Calculated properties

SrCu3InSe4 (Ama2) | HSE06 | computed smallest direct gap 1.734 eV
Mn3CoSn4 (P4/mmm) | LDA | computed energy gap 0.0 eV